## wurtzite GaN in P6₃mc, B_Ga, charge +1, C3v symmetry, atom: the defect's B, with 3 N as neighbours
r2SCAN results
Einstein frequency along the stiffest axis (all other atoms fixed): 796 cm-1
middle principal Einstein frequency of the atom with the rest of the lattice held fixed: 784 cm-1
Einstein-oscillator wavenumber ν̃_E for one atom vibrating along its axis of smallest force constant in an otherwise rigid lattice: 597 cm-1

## diamond (C), Mg_C–N_C center, charge -1, C3v symmetry, atom: the defect's N, with 3 C and 1 Mg as neighbours
r2SCAN results
Einstein frequency along the stiffest axis (all other atoms fixed): 953 cm-1
middle principal Einstein frequency of the atom with the rest of the lattice held fixed: 918 cm-1
Einstein-oscillator wavenumber ν̃_E for one atom vibrating along its axis of smallest force constant in an otherwise rigid lattice: 909 cm-1

## wurtzite AlN in P6₃mc, Be_Al–Sc_Al center, charge 0, C1 symmetry, atom: the defect's Be, with 3 N as neighbours
HSE06 at r²SCAN's lattice results
Einstein frequency along the stiffest axis (all other atoms fixed): 700 cm-1

## HfZrO4 in Pc, Al on Zr's site next to C on O's site, polar orthorhombic phase, Hf and Zr in alternate (001) planes, charge +3, at a 3-fold site of O, C1 symmetry, atom: the defect's Al, with 4 O, 1 C, 1 Hf and 1 Zr as neighbours
r2SCAN results
Einstein frequency along the stiffest axis (all other atoms fixed): 552 cm-1
middle principal Einstein frequency of the atom with the rest of the lattice held fixed: 495 cm-1
Einstein-oscillator wavenumber ν̃_E for one atom vibrating along its axis of smallest force constant in an otherwise rigid lattice: 373 cm-1

## 4H-SiC in P63mc, Be on Si's site, 4H polytype, charge -2, C3v symmetry, atom: the defect's Be, with 4 C as neighbours
r2SCAN results
Einstein frequency along the stiffest axis (all other atoms fixed): 560 cm-1
middle principal Einstein frequency of the atom with the rest of the lattice held fixed: 558 cm-1
Einstein-oscillator wavenumber ν̃_E for one atom vibrating along its axis of smallest force constant in an otherwise rigid lattice: 550 cm-1

## zinc-blende GaSb in F-43m, Vac_Sb–Hᵢ center, charge +2, C3v symmetry, atom: the defect's H, with 1 Ga as neighbours
r2SCAN results
Einstein frequency along the stiffest axis (all other atoms fixed): 1728 cm-1
middle principal Einstein frequency of the atom with the rest of the lattice held fixed: 493 cm-1
Einstein-oscillator wavenumber ν̃_E for one atom vibrating along its axis of smallest force constant in an otherwise rigid lattice: 484 cm-1

## h-BN in P63/mmc, N on B's site next to O on N's site, at the measured lattice, charge -1, Cs symmetry, atom: the defect's N, with 2 N as neighbours
r2SCAN results
Einstein frequency along the stiffest axis (all other atoms fixed): 726 cm-1
middle principal Einstein frequency of the atom with the rest of the lattice held fixed: 647 cm-1
Einstein-oscillator wavenumber ν̃_E for one atom vibrating along its axis of smallest force constant in an otherwise rigid lattice: 415 cm-1

## bixbyite In₂O₃ in Ia-3, Oᵢ–Oᵢ center, charge -2, C1 symmetry, atom: the defect's O nearest to O, with 1 O and 2 In as neighbours
r2SCAN results
Einstein frequency along the stiffest axis (all other atoms fixed): 676 cm-1
middle principal Einstein frequency of the atom with the rest of the lattice held fixed: 512 cm-1
Einstein-oscillator wavenumber ν̃_E for one atom vibrating along its axis of smallest force constant in an otherwise rigid lattice: 208 cm-1

## diamond cubic Si, B_Si–Crᵢ center, charge 0, C3v symmetry, atom: the defect's B, with 4 Si and 1 Cr as neighbours
r2SCAN results
remark: further local modes may be missing
Einstein frequency along the stiffest axis (all other atoms fixed): 644 cm-1
middle principal Einstein frequency of the atom with the rest of the lattice held fixed: 457 cm-1
Einstein-oscillator wavenumber ν̃_E for one atom vibrating along its axis of smallest force constant in an otherwise rigid lattice: 452 cm-1

## β-Ga2O3 in C2/m, Al on Ga's site, charge 0, at a 6-fold site of Ga, Cs symmetry, atom: the defect's Al, with 6 O as neighbours
PBEsol at r²SCAN's lattice results
Einstein frequency along the stiffest axis (all other atoms fixed): 430 cm-1

## cubic O₃Sc₂ in Ia-3, N_O–N_O center, charge +1, C2 symmetry, atom: one of the defect's two N, with 1 N and 3 Sc as neighbours
r2SCAN results
Einstein frequency along the stiffest axis (all other atoms fixed): 817 cm-1
middle principal Einstein frequency of the atom with the rest of the lattice held fixed: 486 cm-1
Einstein-oscillator wavenumber ν̃_E for one atom vibrating along its axis of smallest force constant in an otherwise rigid lattice: 292 cm-1